First-principles data

r²SCAN run on Al-doped polar orthorhombic (Pca2_1) Hf0.5Zr0.5O2 with Al on 6.25% of cation sites, compensating vacancies on 1.56% and uncompensated vacancies on 1.56% of the O sites, at zero stress, single quasirandom Hf15Zr15Al2O62 supercell without domain walls, tensor axes: 1 long axis, 3 along P (P = 0 in fluorite) (remark: not checked against measurements) finished: d33 piezoelectric coefficient = -1.8 pm/V, d31 piezoelectric coefficient = -5.2 pm/V, d32 piezoelectric coefficient = -1.5 pm/V, d15 piezoelectric coefficient = -7.6 pm/V, d24 piezoelectric coefficient = 12.6 pm/V, substrate-clamped piezoelectric response d33,f along c = -3.47 pm/V
r²SCAN+rVV10 run on (001) facet of SnF4, reaction Sn* + 4 F* + Si(CH3)3(OCH3)(g) → Sn vacancy + SnF3(OCH3)(g) + SiF(CH3)3(g) at a top Sn atom (originally bonded to 6 F), simulation cell with a 1.65 nm² cross-section parallel to the surface (remark: this method missed its lab check on which materials etch) finished: total reaction energy per atom removed = 4.24 eV
r²SCAN+rVV10 run on bare α-quartz SiO2(0001), closed by siloxane bridges, band of the umbrella of CH3 bonded to C (mixed with the wag of CH2 bonded to C and N; 4 modes per cell) at the reacting site after the step Hf(NEtMe)4 → Hf(NEtMe)3* + NEtMe*, cell covering 1.4 square nanometres (remark: the product may have lower forms) finished: contribution of the assigned motion to the band = 61 %
scalar-relativistic PBE0 run on an isolated pair of neutral H and Pb atoms, lowest electronic state found, classical scattering by the repulsive part of the potential, by centre-of-mass energy (remark: not checked against measurements) finished: momentum-transfer cross section at 100 eV = 1.30 Å², momentum-transfer cross section at 300 eV = 0.634 Å², momentum-transfer cross section at 1000 eV = 0.246 Å², momentum-transfer cross section at 3000 eV = 0.0897 Å²
LAK on r²SCAN geometries run on amorphous In-Zn-O with In:Zn = 2:1, O atom (bonded to 3 In and 1 Zn; 2.87 Å from the defect) at interstitial H (charge -1; as a hydroxyl; nearest metals In at 2.5 Å, Zn at 2.6 Å, In at 2.7 Å, In at 2.9 Å and In at 2.9 Å) (remark: such values missed their lab check; a learned potential made the glass; it may ionize in a larger cell; metals trap two of the electrons, and in HSE06 such forms are almost never as stable as charge +1; includes a lasting rearrangement of the glass; the sign means little, as η is near 1) finished: ¹⁷O C_Q = 1.86 MHz
ωB97M-V/SMD//B3LYP-D4 run on the aqueous cleavage of the Ge-Si bond of Ge(SiH3)(OH)2-SiH3 (a cluster model of SiGe) by F⁻, 2 further explicit waters, etchant at 1 mol/L, associative path (remark: this method missed its lab check; the change with temperature is unreliable; ωB97M-V's barriers for Ge and SiGe are far above those from measured etch rates) finished: largest free energy barrier at 80 °C measured from the reactants or any preceding minimum = 116.9 kJ mol⁻¹, per-bond log10 TST rate (rate in s⁻¹) for 1 M etchant at T = 80 °C = -4.4
ωB97M-V/SMD//B3LYP-D4 run on the second transition state in the aqueous cleavage of the B-N bond of B(OH)2-NHBH2 (a cluster model of boron nitride) by HF with H3O⁺, 3 further explicit waters, etchant at 1 mol/L, its parts already together, associative path; at this point: H transfer finished: Wiberg bond order (WBO) of the boron–nitrogen bond to the leaving group = 0.81, IAO partial charge of the central B = 0.92 e, leaving-nitrogen IAO charge = -0.82 e
a collision-limit estimate on CCSD(T)//PBE0-D3(BJ) run on gas-phase reaction InCl2(OtBu) → InCl2 + OtBu (remark: not checked against measurements) finished: log10 of the upper-bound first-order rate constant (s⁻¹) in the high-pressure limit at 200 °C = -14.1, log10 of the upper-bound first-order rate constant (s⁻¹) in the high-pressure limit at 300 °C = -8.2, log10 of the upper-bound first-order rate constant (s⁻¹) in the high-pressure limit at 400 °C = -4.0
r²SCAN run on InGaZnO4 (amorphous, quench rate = 270 K/ps), Zn atom (with a share of the trapped electrons; neighbours O at 1.97, 2.26, 2.29 and 2.47 Å; nearest metal In at 2.60 Å; 1.82 Å from the defect) at an O vacancy (charge 0; the missing O was bonded to 2 In, 1 Ga and 1 Zn; nearest metals Zn at 1.8 Å, In at 1.9 Å, In at 2.7 Å, Ga at 3.3 Å and Ga at 3.5 Å) (remark: a learned potential made the glass; includes a lasting rearrangement of the glass) finished: n_s(defect) − n_s(no defect) within the same atom's sphere = 0.10
r²SCAN with HSE06 band edges run on hafnium zirconate (space group Cmmm), sodium incorporated on the zirconium sublattice (remark: a further charge may be stable) finished: highest stable charge q = 0.00 e, lowest stable charge state = -3 e
r²SCAN-D4/SMD//B3LYP-D4 run on aqueous cleavage of the Si-O bond of Si(OH)2-O in the ring Si(OH)2O(SiH2O)2 (a cluster model of strained SiO2) by acid hydrolysis with H3O⁺, plus 3 explicit H2O, etchant conc. 1 M, proceeding associatively (remark: this method missed its lab check; the change with temperature is unreliable; probably too high, as the hydronium must stay beside the bond) finished: per-bond log10 TST rate (rate in s⁻¹) for 1 M etchant at T = 80 °C = -1.9, per-bond log10 TST rate (rate in s⁻¹) for 1 M etchant at T = 160 °C = -1.0
ωB97M-V without VV10//ωB97X-D3(BJ) run on gaseous GeCl3(dmp), name: trichloro(3-dimethylaminopropyl)germane (remark: not checked against measurements) finished: mean electronic polarisability at zero frequency = 21.0 Å³
r²SCAN+rVV10 with PBEsol's Born charges and ε∞ run on anatase polymorph of TiO2 with 4 Mg and 8 Ta incorporated substitutionally at Ti sites for every 12 formula units, lowest-energy configuration found, relaxed to zero stress, space group P-1, parent anatase axes with a ≤ b, single domain at 0 K and constant strain (remark: this method missed its lab check) finished: large-signal permittivity along b over ±1 MV/cm = 23.0, induced polarisation along the b axis at 1 MV/cm = 1.95 μC/cm2, W_st (1 MV/cm, E ∥ b) = 0.97 J/cm³
r²SCAN+rVV10//rev-vdW-DF2 run on cyclo[CH2CH2CH2CHCH]* -> cyclo[CH2CH2CHCHCH]* + H* on Si-terminated NbSi2(10-12) (remark: the same calculation in rev-vdW-DF2 missed its lab check; the barrier may be too low, as DFT didn't follow the whole path) finished: E_TS − E_IS, with the adsorbed reactant as initial state = 0.79 eV, E_TS − E(gas-phase reactant) = -0.47 eV
r²SCAN+rVV10 run on dimethylaluminum chloride (DMAC) adsorbed on H-terminated Si(110) with one H per outermost Si atom, not dissociated, surface concentration 0.80E14 cm-2 (remark: not checked against measurements) finished: adsorption energy relative to ½ [AlMe2Cl]2 = 0.22 eV
vdW-DF2 run on AlMeCl2 adsorbed on bare W(110), not dissociated, surface concentration 0.88E14 cm-2 (remark: the same calculation in r2SCAN+rVV10 missed its lab check; counts from the monomer, though the vapour can be largely dimers; at best metastable, as a reacted form is lower in r2SCAN+rVV10) finished: energy of adsorption, negative when adsorption is favorable = -1.57 eV
HSE run on interstitial F in amorphous In-Zn oxide (In:Zn = 1:2), at a site where it rests at charge -1 as a fluoride ion, with F bonded to In at 2.21 Å, In at 2.26 Å, Zn at 2.28 Å, Fermi level at the conduction band minimum, against ½F2 (remark: a learned potential made the glass; not checked against measurements; one site in one model) finished: E^f (q = -1) = -2.77 eV
PBEsol on rescaled r²SCAN geometries run on RhSi (space group Pnma), N trapped at a vacancy of Si, N next to 2 Si and 3 Rh, including the vacancy's formation, N taken from N2 gas, removed Si referred to the pure element (remark: not checked against measurements) finished: solution energy without ZPE correction = 4.16 eV, dissolution energy with r2SCAN zero-point correction = 4.15 eV
optB88-vdW//PBE0-D3(BJ) run on gas-phase reaction Al(CH3CH(CH2)CH3)2(EtCp) → Al(CH3CH(CH2)CH3)(EtCp) + CH3CH(CH2)CH3 (remark: not checked against measurements) finished: heat of reaction, ΔH, at 298 K = 290.7 kJ mol⁻¹
r²SCAN with HSE06 band edges + a polaron self-interaction correction run on Al7BN8 (space group Cm), lanthanum incorporated on the boron sublattice, ordered alloy (remark: the carriers may be the host's own; such peaks were too low in GaN) finished: PL peak position for radiative electron capture by the +1 charge state = 3.93 eV
RPBE//rev-vdW-DF2 run on O_ad on Mo(321) (remark: the same calculation in rev-vdW-DF2 missed its lab check) finished: formation energy ΔE_f with respect to gaseous H2O and H2 = -1.43 eV
LDA on r²SCAN+rVV10 geometries run on Ta-for-Ga substitution at the (10-10) 180° domain wall of wurtzite-structure GaN, zigzag inversion domain wall IDB*, defect charge +2, one defect in every 99 Å² of wall plane, wall held planar throughout its motion (remark: not checked against measurements) finished: E_b of the pristine domain wall (same wall area) = 3.459 eV
binary-encounter-Bethe (BEB) theory on Hartree-Fock orbitals with an ωB97M-V threshold run on gaseous Co(CO)2(NO), name: dicarbonyl(nitrosyl)cobalt (remark: not checked against measurements; its ionization threshold is unsure; Hartree-Fock's electronic state may differ from DFT's; spin-contaminated) finished: Maxwell-averaged electron ionisation rate coefficient ⟨σv⟩ at T_e = 2 eV = 2.4e-16 m³/s, Maxwell-averaged electron ionisation rate coefficient ⟨σv⟩ at T_e = 3 eV = 1.5e-15 m³/s, Maxwell-averaged electron ionisation rate coefficient ⟨σv⟩ at T_e = 5 eV = 9.2e-15 m³/s, Maxwell-averaged electron ionisation rate coefficient ⟨σv⟩ at T_e = 10 eV = 5.2e-14 m³/s
HSE06 ΔSCF run on amorphous InGaZn4O7 capped with amorphous Al2O3, O atom (bonded to 3 Al at 1.79 to 1.93 Å; 3.6 Å into the amorphous Al2O3 from the interface) in a stack (remark: atoms' shifts narrowly missed their lab check; one small model of the interface; includes this model's interface dipole) finished: O 1s core-level shift with respect to the mean binding energy in the a-InGaZn4O7 interior = 0.68 eV
r²SCAN run on MoSi2 (space group I4/mmm), (100) surface, C11b structure, 16.0 Å slab, with a stepped cut in a cell of 3.20 × 15.63 Å finished: electron work function = 4.73 eV; vs expt.: MoSi2 (I4/mmm): work function = 4.73 eV
r²SCAN+rVV10 run on TiCl4 adsorbed on Pt(111)-(2×2)-O with 0.25 ML O in fcc hollows, not dissociated, surface concentration 0.94E14 cm-2 (remark: not checked against measurements; the program warned about an electronic state; a bond of the surface opens) finished: energy of adsorption, negative when adsorption is favorable = -2.19 eV
GGA-PBEsol run on polar orthorhombic (Pca21) ZrO2 with Ga on 12.5% of the cation sites and Ta on 12.5% of the cation sites, stress-free, one quasi-random Zr24Ga4Ta4O64 cell, single domain, axis 1 the long one and 3 along the polarization as counted from fluorite (remark: not checked against measurements; linear only in small strains) finished: C11 = 245 GPa, C22 = 330 GPa, C33 = 354 GPa, C23 = 115 GPa, C13 = 69 GPa, C12 = 83 GPa
HSE run on alpha-aluminum(III) oxide, magnesium–vacancy complex (Mg_Al–V_O), charge 0, spin 1/2, about C1 symmetry, nucleus: O with 4 Al at 1.87 to 1.99 Å, 1.94 Å from the atom with the most spin finished: ¹⁷O Fermi contact term = -18.6 MHz, ¹⁷O anisotropic hfi parameter (A∥ − a)/2 = -4.46 MHz, electric quadrupole interaction constant eQV_zz/h of O-17 = 1.87 MHz, electric field gradient asymmetry parameter = 0.53, spin-up minus spin-down electron count in the atom's Voronoi cell = 0.035 electrons, atomic s spin population ρ_s (PAW sphere) = 0.002 electrons
r²SCAN + Boltzmann transport with electron-phonon scattering run on ZrIr (space group Cmcm), cell edges ordered a < c < b (remark: this method missed its lab check) finished: ρ_ph along the a axis at 295 K = 7.33 μΩ-cm, b-axis phonon-limited resistivity at 295 K = 42.4 μΩ-cm, electron-phonon resistivity at 295 K along [001] = 14.5 μΩ-cm, phonon-limited ρ (295 K, from direction-averaged σ) = 13.1 μΩ-cm, electron mean free path λ at 295 K, from the ρλ product and the phonon-limited resistivity = 12.9 nm
r²SCAN+rVV10 run on TiO2 in the rutile structure with Ge occupying 1 of the Ti sites in 8 formula units, coherently strained (110) film, biaxial ε_∥ = 0%, C2/m symmetry (remark: not checked against measurements; for one orientation of the dopants) finished: mean titanium–ligand distance = 1.950 Å, smallest nearest-neighbor distance around Ti = 1.883 Å, effective coordination number of Ti = 5.9, largest deviation of Ti from its ideal lattice site = 0.10 Å, mean germanium–ligand distance = 1.904 Å, smallest nearest-neighbor distance around Ge = 1.888 Å
RPBE on rescaled rev-vdW-DF2 geometries run on Al_Si defect 4.4 Å beneath the Co/Si-terminated (100) surface of CoSi (remark: the same calculation in rev-vdW-DF2 missed its lab check on pure metals; the clean slab may be magnetic) finished: Al-for-Si substitution energy vs. solid aluminum and silicon = 0.05 eV
r²SCAN+rVV10 run on perovskite SrTiO3 with 1 Y_Ti and 1 Nb_Ti substitutions in 4 formula units, minimum-energy configuration among those examined, symmetry P1, at zero applied stress (remark: not checked against measurements) finished: O contribution to the valence band maximum = 0.92, Y contribution to the valence band maximum = 0.05, relative contribution of Ti orbitals to the CB edge = 0.87, relative contribution of O orbitals to the CB edge = 0.10